First-principles data

| crystal | symmetry | case | theory | result |
|---|---|---|---|---|
| rhombohedral Pd3IrY2 | No. 166 | at a pressure of 4 GPa | r²SCAN+SOC | volume 17.9 Å3/atom |
| cubic Rh2MgS4 | No. 227 | - | GW (G0W0@HSE06) | computed energy band gap 2.10 eV |
| rhombohedral Cu2Pd4YSi | No. 166 | under biaxial strain of +0.75% in the (0001) plane | r2SCAN | lattice parameter a 4.410 Å; cell length c 21.82 Å; ρ 9.077 g/cm^3; mean nearest-neighbour distance 2.531 Å; shortest Si–X distance (X in the first shell) 2.316 Å; maximum distance from Si to its first-shell neighbors 2.642 Å |
| monoclinic ordered PbSr0.5Ca0.5Se2 | No. 10 | - | PBEsol | hole effective mass (harmonic mean over directions) 0.289 m_0 |